Calculated properties

Hg4Se3S (space group R3m, no. 160) by r2SCAN => compression modulus 52 GPa
LuInO3 (space group R-3) by r2SCAN => compression modulus 170 GPa
Gd3InO6 (space group R-3, no. 148) by r2SCAN => compression modulus 147 GPa
BaCo(PO4)F (space group P212121) by r2SCAN+U => compression modulus 77 GPa